Within r2SCAN meta-GGA, CaNH in Pmmn is found to have a net magnetic moment of 0.0 μB/atom.

Within r2SCAN meta-GGA, Ca2Mg2Pd in I4/mmm is found to have a volume of 25 Å³/atom.

Within at 0 K, r2SCAN, Sr2MoO5 in P4mm is found to have a largest clamped Pockels coefficient r of 5.52 pm/V, a largest clamped n³r of 40.6 pm/V and a largest clamped n³r over the permittivity along the field of 3.25 pm/V.

Within HSE06+D3, Hg2HfCl6 in P-1 is found to have a formation energy of -1.4 eV/atom.

Within HSE06 with spin-orbit coupling where it matters, Mg6SbPN2 in P4/mmm (carriers: both) is found to have a mean electron effective mass of 0.29 m_e.

Within DFT (PBEsol), SrRh2GeSi in I4mm is found to have a formation energy of -0.9 eV/atom.

Bi2Ti2PoS4 in P-6m2 was studied in r2SCAN+D4, from the optical spectrum, where its plasma energy of the free electrons equals 5.91 eV.

Within r2SCAN, from the Fermi surface, Th2PaPt4 in I-42d is found to have a mean plasma frequency of 2.10 eV.

AlTaO4 in C2/m was studied in r2SCAN+rVV10, where its lowest optical vibration at Γ equals 97 cm⁻¹ and its highest vibration at Γ, with the longitudinal shift equals 1060 cm⁻¹.

ScSiH in Cmcm was studied in r2SCAN+rVV10, where its formation energy equals -0.7 eV/atom.

CaGe2O5 in Pbam was studied in an optimally tuned hybrid (PBE-based), where its tuned share of exact exchange at short range equals 27.5 % and its spread of the Wannier function that it's tuned on equals 0.92 Å².

Li2PoO3 in C2/c was studied in r2SCAN meta-GGA, where its formation energy equals -1.5 eV/atom.